First-principles data

rhombohedral MoSTe in R3m, +2% uniaxial strain along [1-100]; r2SCAN+D3(BJ); average lateral strain -0.457 %
NaGe5 in P-421m, -1% uniaxial strain along [110]; r2SCAN; average lateral strain 0.176 %
hexagonal Ru$_5$Ir in P-6m2, +0.8% uniaxial strain along [1-100]; PBEsol; average lateral strain -0.182 %
rhombohedral Sn$_2$Si$_3$Ge$_5$ in R3m, -0.75% uniaxial strain along [0001]; PBE; average lateral strain 0.127 %
rhombohedral Sc$_3$In$_2$N$_5$ in R-3m, -3.6% uniaxial strain along [0001]; PBEsol; average lateral strain 0.809 %
trigonal PtSeTe in P3m1, +2% uniaxial strain along [1-100]; r2SCAN+D3(BJ); average lateral strain -0.775 %
CsErSe4 in P4/nbm, +1.6% uniaxial strain along [001]; PBEsol (remark: not the ground state); average lateral strain -0.269 %
tetragonal YSc$_2$InN$_4$ in I-4m2, -2% uniaxial strain along [110]; PBEsol; average lateral strain 0.452 %
Zn6SeTe5 in P3m1, +1% uniaxial strain along [1-100]; PBEsol; average lateral strain -0.280 %
hexagonal EuIn$_2$As$_2$ in P6$_3$/mmc, +2% uniaxial strain along [1-100]; PBEsol; average lateral strain -0.580 %
tetragonal copper zinc tin sulphide in I-4, +1.6% uniaxial strain along [001]; PBE; average lateral strain -0.598 %
rhombohedral BiRuO$_3$ in R3c, -0.75% uniaxial strain along [0001]; PBE; average lateral strain 0.166 %
tetragonal zircon bismuth orthovanadate, -2.4% uniaxial strain along [110]; PBE; average lateral strain 0.999 %
hexagonal TaMoPt$_2$Se$_8$ in P-6m2, +1.6% uniaxial strain along [1-100]; r2SCAN+rVV10; average lateral strain -0.408 %
trigonal HfTi$_3$AlN$_3$ in P-3m1, +1% uniaxial strain along [0001]; LDA; average lateral strain -0.222 %
trigonal CdZnS$_2$ in P3m1, +1% uniaxial strain along [11-20]; PBE; average lateral strain -0.308 %